Simulation summary

Task: estimate the r2SCAN+D3(BJ) result for Rb4Ag2As2SeS7 (P1) (far pair).
Answer: defect–defect interaction energy (negative if attractive) -0.007 eV

Task: estimate the r2SCAN-L result for a Mg_{Pt} center in L12 Pt₃Ag (No. 221) (1 in 24).
Answer: density of states N(E) averaged over approximately E_F ± 0.4 eV 0.832 states/eV per atom

Q: What does r2SCAN+D3(BJ) give for a Nbᵢ× center in TaNb₂MoS₈ (No. 187) (48-atom cell)?
A: The maximum local spin moment is 0.509 μB.

Q: What does HSE give for Ga6AlP5As2 (Cm)?
A: The theoretical widest gap in the density of states around E_F is 2.109 eV and the theoretical ε(lowest unoccupied) − ε(highest occupied) is 2.109 eV.

Q: What does HSE give for Nb2Co2SiGe (P-4m2)?
A: The average volume per atom is 15 Å³ per atom.

Q: What does r²SCAN give for a Mn_{Hf}× center in Hf₂MnPd₉ (No. 123) (24-atom cell, from the pure elements)?
A: The E_form is 2.4 eV.

Task: estimate the PET-OMat-S (machine-learned potential) result for Sc₃Ga₄AlAs₈ (No. 6).
Answer: elastic Debye temperature θ_D 221.4 K

Q: What does HSE give for a (112̄0)-oriented surface of IrCo₂Ni (No. 187) (6.5 Å film)?
A: The theoretical E_g is 0.0 eV.

Q: What does HSE give for ordered Sn₀.₅Ge₁.₅O₃ (No. 146) (remark: doubtful: it includes the strain energy of another functional's geometry)?
A: The formation energy referenced to the R3̄ phases of Sn₂O₃ and Ge₂O₃ is 67.67 meV per atom.

Q: What does GGA-PBEsol give for In₃Ga₂P₄Sb (No. 8)?
A: The bulk elastic modulus is 66 GPa.

Q: What does r²SCAN give for a Va_{P}× center (site 3 of 6) in ordered Ga₀.₈₇₅Al₀.₁₂₅P (No. 6) (32-atom cell)?
A: The mean outward relaxation of the nearest neighbours around the defect is -0.144 Å and the largest atomic shift in the host crystal is 0.576 Å.

Task: estimate the GGA-PBEsol result for Pt₅Sn₂ (No. 123).
Answer: C33 253.7 GPa, C44 82.19 GPa and ν_H 0.346

Task: estimate the GGA-PBEsol result for a Rh_{S} center (site 1 of 3) in Cu₂C₃S₃ (No. 2) (1 in 12).
Answer: cell length a 3.715 Å, lattice constant b 8.512 Å, unit-cell parameter c 8.066 Å, mean nearest-neighbor distance d_NN of the dopant site 1.967 Å and ΔV_atom/V_atom -4.209 %

Task: estimate the r2SCAN+rVV10 result for a Rh_{Cu} center in wurtzite-stannite Cu₂CdSiS₄ (1 in 8).
Answer: net spin magnetic moment per cell 2 μB and maximum local spin moment 1.225 μB

Q: What does MGGAC give for a (0001)-oriented surface of Sc₄Pd₂Ag (No. 166) (22.2 Å film)?
A: The work function is 2.8 eV.

Q: What does r2SCAN+SOC give for a Va_{Pt}× center (site 4 of 4) in Sr₃YPt₈ (No. 8) (36-atom cell)?
A: The density of states N(E) averaged over approximately E_F ± 0.4 eV is 0.562 states/eV per atom.